First-principles data

| formula | space group | case | functional | calculated band gap [eV] |
|---|---|---|---|---|
| AsSeCl | C2/m | external pressure of 2 GPa | DD-PBE0 | 1.5 |
| Mn2AlIn | P4/mmm | - | r²SCAN+SOC | 0.0 |
| Sr2OsH6 | Fm-3m | - | DFT-HSE06 | 3.7 |
| SrO2 | Cmcm | (001) biaxial strain, ε∥ = +2%, ε⊥ = 0 | OFR2 | 2.4 |
| Ir2GaAl | P4/mmm | at the lattice parameters of Co2GaAl | SG4 | 0.0 |
| Cd2Sn2SSe3 | Pmm2 | - | DFT-PBEsol | 0.0 |
| Mg4SeTe3 | Cmmm | - | DFT-r2SCAN | 0.8 |
| SiSn | Pmma | external pressure of 4 GPa | DFT-HSE06 | 0.3 |
| Ta5Cr | C2/m | -2% strain applied along the [001] axis | TM | 0.0 |
| Cu2In2S3Te | C2 | - | HISS | 1.7 |
| Mg2HgZn5Se8 | P3m1 | - | DFT-HSE06 | 1.5 |
| Al2B3N5 | Imm2 | - | B1WC | 4.4 |